Simulation summary

When Zn adatom at a close-packed W(110) step is calculated with transition-state theory on RPBE with r²SCAN+rVV10's prefactor (remark: the same calculation in r2SCAN+rVV10 missed its lab check on barriers), the k$_{terrace}$ per path for hopping (T = 25 °C) is 3.6e+08 s⁻¹, the k$_{terrace}$ per path for hopping (T = 100 °C) is 2.1e+09 s⁻¹, the k$_{terrace}$ per path for hopping (T = 250 °C) is 1.5e+10 s⁻¹ and the k$_{terrace}$ per path for hopping (T = 400 °C) is 4.4e+10 s⁻¹.
When the gas-phase reaction Hf(CH3O)(MeCp)2(CH3) + Si(O)(OSiH3)2 → Hf(OSi(CH3)(OSiH3)2)(CH3O)(MeCp)2 (second reactant: a molecular model of a silanone, which is an Si=O; surface modeled: silica) is calculated with collision theory for hard spheres 5 Å across (remark: not checked against measurements; no saddle was found, and the real rate may be far lower), the log10 of the upper-bound bimolecular rate constant in cm³/(molecule·s) at 100 °C (high-pressure limit) is -9.7, the log10 of the upper-bound bimolecular rate constant in cm³/(molecule·s) at 200 °C (high-pressure limit) is -9.6, the log10 of the upper-bound bimolecular rate constant in cm³/(molecule·s) at 300 °C (high-pressure limit) is -9.6 and the log10 of the upper-bound bimolecular rate constant in cm³/(molecule·s) at 400 °C (high-pressure limit) is -9.5.
When the loss of one F atom from adsorbed MoO$_{2}$F$_{2}$ to the Mo(110) surface, leaving MoO$_{2}$F* and F*, at a silicon precoverage of 10.7 atoms per nm² (lateral cell area: 1.12 nm²) is calculated with harmonic transition-state theory on rev-vdW-DF2 (remark: this method missed its lab check on clean surfaces' barriers; no saddle, as the path falls straight to the products; may be too fast, as any rise to the separated fragments isn't counted), the log₁₀ of the surface reaction probability per collision from the gas phase at 300 °C is 0.0.
We ran LC-ωPBE-D3(BJ)/SMD//B3LYP-D4 on the aqueous cleavage of the Si-O bond of SiF-O at a corner of the prism Si6O9, on the edge between its two triangles, whose other corners bear H (a cluster model of SiO2) by HF with H3O⁺ (3 additional explicit water molecules, 1 M preassociated etchant, alternative associative pathway, not the lowest path found) (remark: this method missed its lab check) and found that its free energy of activation ΔG$_{act}$ (25 °C, max. rise from reactants or any prior minimum) is 67.4 kJ mol⁻¹.
We ran r2SCAN on a Ga atom (bonded to 4 O; 3.45 Å from the defect) at an O vacancy holding one H (charge -1; as H on metal; the missing O was bonded to 2 Ga and 2 Zn; nearest metals Zn at 1.8 Å, Zn at 2.2 Å, Ga at 2.7 Å, Ga at 3.1 Å and Ga at 3.4 Å) in amorphous In-Ga-Zn-O (In:Ga:Zn = 1:3:6) (remark: such values missed their lab check; a learned potential made the glass; it may ionize in a larger cell; metals trap two of the electrons, and in HSE06 such forms are almost never as stable as charge +1) and found that its quadrupole interaction constant C_Q of the ⁷¹Ga nucleus is 18.6 MHz and its quadrupolar asymmetry is 0.49.
We ran r²SCAN+rVV10 on a C atom (in C2H5; bonded to 3 H and C, and to Co of the surface) of the adsorbed product of the step ZnEt* → Zn* + Et* (earlier: ZnEt2 dissociates at its bond to Et) on Co(0001) (clean surface) (adsorbed at an areal density of 1.19/nm²) (remark: the product may have lower forms) and found that its d$_{min}$(C–H) is 1.09 angstrom, its largest bond length d(C–H) is 1.13 angstrom, its internuclear distance of the carbon-carbon bond is 1.53 angstrom, its length of the C-Co bond to the substrate is 2.39 angstrom and its perpendicular height above the outermost heavy atom of the adsorbate-free substrate is 2.5 angstrom.
We ran PBEsol (partly with r²SCAN force constants) + T-matrix and Boltzmann transport on $\mathrm{Au_{Ga}}$ in gallium(III) arsenide (GaAs) (neutral defect with 2 unpaired electrons, concentration 1 × 10²⁰ cm⁻³, T = 300 K, RTA) (remark: the same calculation in r2SCAN missed its lab check; leaves out scattering by the defect's spin or reorientation; rough, as its electronic state depends on the k-points) and found that its frequency below which phonons contribute 50% of κ$_{L}$ is 1.9 THz and its Λ$_{ph}$ at 50% cumulative κ$_{ph}$ is 78 nm.
When gaseous AsH(NEtMe)2⁻ (doublet, anion of: bis(ethylmethylamino)arsine) is calculated with ωB97X-D3(BJ) (remark: the ion is at best metastable), the distance from the arsenic centre to a ligand hydrogen atom is 1.529 angstrom, the distance from the arsenic centre to a ligand nitrogen atom is 2.056 angstrom, the angle H-As-N is 84 ° and the bond angle ∠(N–As–N) is 153 °.
When Si on Hf's site next to W on Hf's site in monoclinic HfO2 (P21/c) (charge +1, spin 1/2, about C1 symmetry, nucleus: Hf with 7 O at 2.06 to 2.28 Å, 3.43 Å from the atom with the most spin) is calculated with HSE06, the spin-up minus spin-down electron count in the atom's Voronoi cell is 0.005 electrons, the l = 0 projected spin population in the atom's PAW sphere is 0.001 electrons and the atomic d spin population ρ$_{d}$ (PAW sphere) is 0.004 electrons.
When the sublimation Hf2(C6H15NSi)2(NMe2)4(s) → Hf2(C6H15NSi)2(NMe2)4(g) (C6H15NSi has SMILES CC[Si]([N-2])(CC)CC) (hypothetical molecular crystal built by substitution into the Ti analogue's structure, P21/c, 2 f.u. per primitive cell) is calculated with rev-vdW-DF2 (remark: this method missed its lab check on differences between like compounds; probably too high, as the crystal has no thermal expansion or disorder), the entropy change from crystal to vapour at 298 K and a pressure of 1 bar is 293 J/(mol K).
We ran r2SCAN on an In atom (neighbours O at 2.09, 2.13, 2.14, 2.21, 2.22 and 2.51 Å; nearest metal Zn at 2.89 Å; 5.32 Å from the defect) at an O vacancy holding one H (charge 0; as H on metal; the missing O was bonded to 2 In and 1 Ga; nearest metals Ga at 1.6 Å, In at 1.7 Å, Ga at 3.3 Å, In at 3.4 Å and Zn at 3.5 Å) in amorphous In-Ga-Zn oxide (In:Ga:Zn = 2:1:2) (remark: not checked against measurements; a learned potential made the glass; it may ionize in a larger cell; this method's Ga and In couplings were 30 to 70% too small in two measured radicals; the isotropic part lacks core polarization; this form is never the stable one in HSE06) and found that its isotropic hyperfine parameter a for In-115 is 105 MHz, its principal hyperfine parameter A$_{ii}$ of ¹¹⁵In (smallest in magnitude) is 103 MHz, its intermediate-magnitude principal value of the ¹¹⁵In hyperfine tensor is 103 MHz and its largest-magnitude principal value of the ¹¹⁵In hyperfine tensor is 107 MHz.
We ran ωB97X-D3(BJ) on the gas-phase oxidative addition Ru(Me-amd)2(CO) + N2H4 → Ru(Me-amd)2(NH2)2(CO) (Me-amd: N,N'-dimethylacetamidinate) (remark: a species has a lower, rearranged form) and found that its N–N distance of the broken bond in the product is 2.75 angstrom, its product Mayer bond order (MBO) for the broken N–N bond is 0.00, its interatomic distance of the shorter new Ru-N bond in the product is 1.96 angstrom, its Mayer bond order of the shorter newly formed Ru-N bond in the product is 1.04, its longer new Ru-N bond length in the product is 2.07 angstrom and its Ru-N Mayer bond order of the longer new bond in the product is 0.89.
We ran r²SCAN-D4/SMD//B3LYP-D4 with no outer waters on the aqueous conversion of [RuO2(C2O4)(H2O)] (trigonal bipyramidal, triplet, ligand bound by 2 carboxyl O) to [RuO(C2O4)(OH)2] (square pyramidal, singlet, ligand bound by 2 carboxyl O) (balanced by liquid water; ligand, in any protonation state: oxalate) (remark: not checked against measurements) and found that its Gibbs energy change under standard-state conditions at 25 °C is -12.4 kJ mol⁻¹.
We ran r2SCAN on an O atom (bonded to 2 In and 2 Ga; 3.66 Å from the defect) at an O vacancy with one H 2.2 Å away (charge -1; as H on metal; the missing O was bonded to 3 Ga; the metals nearest to the vacant site are Ga at 1.5 Å, Ga at 1.6 Å, Ga at 2.2 Å, In at 3.2 Å and Ga at 3.4 Å) in amorphous In-Ga oxide (In:Ga = 1:5) (remark: not checked against measurements; a learned potential made the glass; metals trap two of the electrons, and in HSE06 such forms are almost never as stable as charge +1; without the cell's charged background, about 0.2 eV higher per unit of positive charge; with the core hole its sign may differ) and found that its initial-state ΔBE(O 1s) vs. the O mean in the defect-free film is 0.06 eV and its ΔE$_{B}$(O 1s, initial state) with respect to the same site in the defect-free cell is -0.03 eV.
We ran r²SCAN+rVV10 on Be/Hf co-substituted wurtzite GaN with cation-site fractions of 16.7% Be and 16.7% Hf (fully relaxed, single Ga$_{32}$Be$_{8}$Hf$_{8}$N$_{48}$ SQS) (remark: the same calculation in HSE06 missed its lab check) and found that its computed bandgap energy (counting any defect levels) is 2.50 eV.
We ran HSE06 on r²SCAN geometries on a Ga atom (neighbours O at 1.82, 1.84 and 1.86 Å; H at 1.60 Å; nearest metal Zn at 2.99 Å; 1.6 Å from the defect) at an O vacancy with one H 2.2 Å away (charge -1; as H on metal; the missing O was bonded to 3 Ga; the metals nearest to the vacant site are Ga at 1.6 Å, Ga at 1.6 Å, Ga at 2.5 Å, Ga at 3.2 Å and Ga at 3.3 Å) in amorphous In-Ga-Zn-O (In:Ga:Zn = 1:3:2) (remark: such values missed their lab check; a learned potential made the glass; metals trap two of the electrons, and in HSE06 such forms are almost never as stable as charge +1; the sign means little, as η is near 1) and found that its quadrupole interaction constant C_Q of the ⁷¹Ga nucleus is 9.1 MHz and its quadrupolar asymmetry is 0.96.
We ran r2SCAN on near-interface H interstitial in the nitrided SiO$_{2}$/4H-SiC(11-20) stack (2.1 Å into the amorphous SiO2 from interface 1, bonded to 1 N at charge +1, bonded to 1 Si at charge -1, Fermi level at the VBM of 4H-SiC, against H2 molecules) (remark: one site in one model; its depth differs with its charge; not checked against measurements) and found that its formation energy for a defect charge of +1 is -1.06 eV.
We ran HSE06 on r²SCAN geometries on an O atom (bonded to 3 In and 1 Zn at 1.97 to 2.17 Å) in amorphous In-Ga-Zn-O (In:Ga:Zn = 4:1:1) (sample 6, generated by quenching, no defect introduced) (remark: such values missed their lab check; a learned potential made the glass) and found that its electric quadrupole coupling constant C_Q of the O-17 nucleus is 2.03 MHz.
When (001)-oriented polar orthorhombic ZrO$_{2}$ (space group Pca2_1) between short-circuited titanium-terminated TiN(111) electrodes (8 cation layers, rock-salt TiN strained to match the film, abrupt interfaces, single domain, polarization referenced to cubic fluorite) is calculated with PBEsol with a finer k-mesh on r²SCAN+rVV10 geometries (remark: the same calculation in r2SCAN+rVV10 missed its lab check; a band edge is near the Fermi level in r2SCAN+rVV10, so carriers may spill into the film; electrons in the film probably pin an interface's barrier; includes any change in the interface's bonding), the electron barrier with polarization pointing away from the electrode minus that with it pointing toward the electrode is 0.44 eV.
When Y on Zr's site in monoclinic ZrO2 (P21/c) (charge +1, spin 1, about C1 symmetry) is calculated with r²SCAN on HSE06 geometries (remark: a lower, rearranged state exists), the net spin magnetization summed over all O sites is 2.08 electrons, the net spin magnetization summed over all Y sites is -0.01 electrons and the net spin magnetization summed over all Zr sites is -0.07 electrons.
We ran r²SCAN+rVV10//rev-vdW-DF2 on the reaction Al(C2H5)2(hfac)* → Al(C2H5)2* + hfac* on Al/Cu-terminated θ-CuAl2(101) (hfac: hexafluoroacetylacetonate) (remark: the same calculation in rev-vdW-DF2 missed its lab check; the path may rise further; only an estimate, as no saddle converged) and found that its E$_{a}$ from the adsorbed reactant is 0.99 eV and its E$_{TS}$ relative to the gas-phase reactant is -1.10 eV.
We ran r2SCAN on Al in place of W at the WSi$_{2}$(110) (tetragonal) / TiN(111) (N-terminated) coincidence interface (0.71 nm² of interface per solute atom, surface cell ratio 4:9, relative rotation 0.2°, residual TiN strain 1.2% / 0.4%) (remark: this method missed its lab check; an idealized interface, with no sites tried inside the TiN; the fracture surfaces are metastable) and found that its Rice-Wang ΔW$_{sep}$ per solute, solute retained on the cleaved TiN surface (< 0 embrittling) is -1.39 eV and its change in ideal work of separation per unit area on solute segregation, solute remaining on the TiN surface is -0.31 J/m².
We ran rev-vdW-DF2 on CH$_{2}$OH adsorbate on Ru(0001) predosed with 0.6 p-cymene per square nanometre (1.59 nm² cell, cymene: p-cymene) and found that its shortest C–Ru bond length between adsorbate and surface is 2.13 angstrom, its shortest H–Ru bond length between adsorbate and surface is 1.99 angstrom, its shortest O–Ru bond length between adsorbate and surface is 2.27 angstrom, its length of the longest C-H bond within the adsorbed species is 1.15 angstrom, its intra-adsorbate C–O bond length is 1.48 angstrom and its intra-adsorbate O–H bond length is 0.98 angstrom.
When polar orthorhombic (Pca21) Hf$_{0.5}$Zr$_{0.5}$O$_{2}$ with Ba on 6.25% of the cation sites and compensating vacancies on 3.12% of the O sites ((111) film, 0% biaxial strain, one Hf$_{15}$Zr$_{15}$Ba$_{2}$O$_{62}$ SQS) is calculated with r²SCAN+rVV10, the unit-cell volume per cation site is 34.12 Å³, the avg. polar displacement of anions vs. ideal fluorite lattice sites is 0.296 angstrom and the mean biaxial stress (tension positive) is -0.2 GPa.